When CsCuIrS3 (P21/m) is calculated with r²SCAN, the formation energy is -0.69 eV/atom.
When Ra2MnPuO6 (Fm-3m) is calculated with r²SCAN+U, the convex hull distance ΔE_hull is 51 meV/atom and the density is 9.56 g/cm3.
When C12H16N4NiO4S (C2/c, monoclinic) is calculated with r²SCAN+rVV10, the stiffness coefficient c11 is 34.7 GPa, the stiffness coefficient c12 is 12.7 GPa, the stiffness coefficient c13 is 9.4 GPa, the stiffness coefficient c22 is 35.6 GPa, the stiffness coefficient c23 is 16.0 GPa and the stiffness coefficient c33 is 31.5 GPa.
We ran r²SCAN+rVV10 shifted to the HSE06 gap on BaSnS3 (Cmcm) and found that its calculated absorption onset relative to the band gap is 0.40 eV, its absorption threshold for vertical transitions at α = 10 μm⁻¹ is 2.50 eV, its direct contribution to the absorption coefficient at 589 nm is 3.6 per μm and its photovoltaic efficiency limit of a 0.5 μm film from direct optical transitions is 20.9 %.
When Sm3Co4Ge13 (Pm-3n) is calculated with r²SCAN, the ⟨q_Bader⟩(Sm) is 1.52 e, the ⟨q_Bader⟩(Co) is -0.39 e and the ⟨q_Bader⟩(Ge) is -0.23 e.
We ran r²SCAN+rVV10 on the zirconium telluride Zr2Te (C2/m, monoclinic) and found that its stiffness coefficient c11 is 128 GPa, its stiffness coefficient c12 is 50.7 GPa, its stiffness coefficient c13 is 39.1 GPa, its stiffness coefficient c22 is 112 GPa, its stiffness coefficient c23 is 59.4 GPa and its stiffness coefficient c33 is 136 GPa.
When RbCu2(CN)3·H2O (P21/c) is calculated with r²SCAN+rVV10, the O quadrupolar coupling magnitude is 9.39 MHz and the highest O NQR frequency is 2.58 MHz.
We ran r²SCAN+rVV10 on CaB2Se6 (Cmce, orthorhombic) and found that its convex hull distance ΔE_hull is 55 meV/atom, its energy of cohesion is 4.03 eV/atom and its density is 4.22 g/cm3.